DFT results

## (111) face of bare platinum, ordered monolayer of the phosphonic acid C18H39O3P (R-PO(OH)2 → RPO3H* + ½ H2, R = octadecyl), 4.28 molecules/nm², 2 per cell
rev-vdW-DF2 results
remark: this kind of calculation missed its lab check
height of the monolayer's topmost atom above that of the uncoated surface, excluding hydrogen atoms: 21.0 Å

## (111) face of bare silver, ordered monolayer of the alkyne C20H38 (R-C≡CH → RCC* + ½ H2, R = octadecyl), 5.56 molecules/nm², 2 per cell
rev-vdW-DF2 results
remark: this kind of calculation missed its lab check
height of the monolayer's topmost atom above that of the uncoated surface, excluding hydrogen atoms: 24.3 Å

## clean (110) facet of RuAl, ordered monolayer of the sulfonic acid C10H5F17O3S (R-SO3H → RSO3* + ½ H2, R = 1H,1H,2H,2H-perfluorodecyl), 2.66 molecules/nm², 1 per cell
rev-vdW-DF2 results
remark: this kind of calculation missed its lab check; r2SCAN+rVV10's magnetism here may be an artefact
height of the monolayer's topmost atom above that of the uncoated surface, excluding hydrogen atoms: 12.7 Å